Computed values

compound & symmetry & theory & remark & energy of mixing from Rb2ZrClBr5 and Rb2ZrClI5 in the I4mm structure [meV/atom] \\
\hline
Rb$_{2}$ZrClI$_{2}$Br$_{3}$ & #42 & DFT-LDA & doubtful: the cell and its end members may not have kept one structure & 3.788 \\